HSE06 on r2SCAN geometries run on a-GaZnO (Ga:Zn = 1:5), Zn atom (bonded to 5 O at 1.94 to 2.16 Å), defect-free, quenched sample 7 (remark: such values missed their lab check; a learned potential made the glass) finished: electric quadrupole interaction constant C_Q(⁶⁷Zn) = 19.9 MHz
HSE06 on r2SCAN geometries run on amorphous In-Zn oxide (In:Zn = 1:5), Zn atom (bonded to 4 O at 1.98 to 2.02 Å) (the higher in coupling of 2 such), defect-free, quenched sample 5 (remark: such values missed their lab check; a learned potential made the glass) finished: electric quadrupole interaction constant C_Q(⁶⁷Zn) = 18.7 MHz
HSE06 on r2SCAN geometries run on a-GaZnO (Ga:Zn = 2:1), Zn atom (bonded to 4 O; 3.82 Å from the defect) at an O vacancy holding one H (charge +1; as H on metal; the missing O was bonded to 2 Ga and 2 Zn; nearest metals Zn at 1.9 Å, Ga at 1.9 Å, Zn at 2.4 Å, Ga at 2.4 Å and Zn at 3.4 Å) (remark: such values missed their lab check; a learned potential made the glass) finished: electric quadrupole interaction constant C_Q(⁶⁷Zn) = 26.2 MHz
HSE06 on r2SCAN geometries run on a-InZnO (In:Zn = 1:1), Zn atom (bonded to 4 O; 3.72 Å from the defect) at an O vacancy (charge +2; the missing O was bonded to 4 In; nearest metals In at 1.7 Å, In at 2.5 Å, In at 2.7 Å, In at 2.7 Å and Zn at 3.5 Å) (remark: such values missed their lab check; a learned potential made the glass; the structure isn't a minimum in HSE06) finished: electric quadrupole interaction constant C_Q(⁶⁷Zn) = -29.9 MHz
DFT-r2SCAN run on amorphous phase of In-Ga-Zn-O with 2:1:3 cation stoichiometry, Zn atom (bonded to 4 O; 3.00 Å from the defect) at interstitial H (charge -1; as a hydroxyl; nearest metals Zn at 2.4 Å, Ga at 2.4 Å, In at 2.6 Å, In at 2.8 Å and Zn at 3.0 Å) (remark: such values missed their lab check; a learned potential made the glass; metals trap two of the electrons, and in HSE06 such forms are almost never as stable as charge +1) finished: electric quadrupole interaction constant C_Q(⁶⁷Zn) = -25.2 MHz, asymmetry η_Q of the quadrupole coupling tensor = 0.50
LAK on r2SCAN geometries run on a-GaZnO (Ga:Zn = 1:1), Zn atom (bonded to 4 O; 3.73 Å from the defect) at an O vacancy holding one H (charge +1; as H on metal; the missing O was bonded to 1 Ga and 3 Zn; nearest metals Zn at 1.9 Å, Zn at 1.9 Å, Ga at 2.0 Å, Zn at 2.4 Å and Zn at 3.7 Å) (remark: such values missed their lab check; a learned potential made the glass) finished: electric quadrupole interaction constant C_Q(⁶⁷Zn) = -11.0 MHz
DFT-r2SCAN run on a-InZnO (In:Zn = 1:2), Zn atom (bonded to 4 O; 3.86 Å from the defect) at interstitial H (charge -1; as H on metal; nearest metals Zn at 1.6 Å, In at 1.8 Å, Zn at 2.3 Å, Zn at 3.3 Å and In at 3.4 Å) (remark: such values missed their lab check; a learned potential made the glass; usually not the lowest form at this charge; the sign means little, as η is near 1) finished: electric quadrupole interaction constant C_Q(⁶⁷Zn) = -19.8 MHz, asymmetry η_Q of the quadrupole coupling tensor = 0.90
HSE06 on r2SCAN geometries run on a-InZnO (In:Zn = 1:3), Zn atom (bonded to 4 O at 1.93 to 2.26 Å), defect-free, quenched sample 5 (remark: such values missed their lab check; a learned potential made the glass) finished: electric quadrupole interaction constant C_Q(⁶⁷Zn) = 36.4 MHz
DFT-r2SCAN run on amorphous In-Ga-Zn oxide (In:Ga:Zn = 1:4:1), Zn atom (bonded to 4 O; to 5 O without the defect; 3.63 Å from the defect) at an O vacancy holding two H (charge +2; as one H on metal and a hydroxyl; the missing O was bonded to 3 Ga; nearest metals Ga at 1.5 Å, Zn at 2.9 Å, Ga at 3.0 Å, Ga at 3.0 Å and Ga at 3.0 Å) (remark: such values missed their lab check; a learned potential made the glass; includes a lasting rearrangement of the glass) finished: electric quadrupole interaction constant C_Q(⁶⁷Zn) = -19.7 MHz, asymmetry η_Q of the quadrupole coupling tensor = 0.56
DFT-r2SCAN run on amorphous In-Ga-Zn oxide (In:Ga:Zn = 2:1:2), Zn atom (bonded to 4 O; 3.15 Å from the defect) at an O vacancy (charge +2; the missing O was bonded to 1 In and 3 Zn; nearest metals Zn at 1.9 Å, Zn at 2.4 Å, Zn at 2.4 Å, In at 2.6 Å and Zn at 3.1 Å) (remark: such values missed their lab check; a learned potential made the glass; the sign means little, as η is near 1) finished: electric quadrupole interaction constant C_Q(⁶⁷Zn) = -14.0 MHz, asymmetry η_Q of the quadrupole coupling tensor = 0.94
HSE06 on r2SCAN geometries run on amorphous phase of In-Ga-Zn-O with 1:3:2 cation stoichiometry, Zn atom (bonded to 4 O at 1.94 to 2.00 Å), defect-free, quenched sample 8 (remark: such values missed their lab check; a learned potential made the glass; the sign means little, as η is near 1) finished: electric quadrupole interaction constant C_Q(⁶⁷Zn) = 7.0 MHz
LAK on r2SCAN geometries run on a-InZnO (In:Zn = 2:1), Zn atom (bonded to 4 O; 3.65 Å from the defect) at an O vacancy (charge 0; the missing O was bonded to 3 In; nearest metals In at 1.3 Å, In at 1.7 Å, In at 3.4 Å, Zn at 3.5 Å and In at 3.5 Å) (remark: such values missed their lab check; a learned potential made the glass; the structure isn't a minimum in HSE06; it may ionize in a larger cell; includes a lasting rearrangement of the glass) finished: electric quadrupole interaction constant C_Q(⁶⁷Zn) = 7.5 MHz